Simulation summary

formula  space group  system  theory  result
Mo2 Se8 Ta1 Ti1  Pmm2, no. 25  -  r2SCAN+rVV10  density of states within about 0.4 eV of the Fermi level 0.474 states/eV per atom
Nb1 O6 Ta1 Tl2  P4/mmm, no. 123  under uniaxial strain of +2% in the [110] direction  MACE-MPA-0+D3(BJ) (machine-learned potential)  volume 13.6 Å³/atom
Ca1 Hg2 Sb2  I4/mmm, no. 139  -  DFT-PBEsol  density of states within about 0.2 eV of the Fermi level 0.474 states/eV per atom
F6 Ge1 K1 Na1  F-43m, no. 216  -1.5% (001) biaxial strain  DFT-PBEsol  calculated band gap 6.03 eV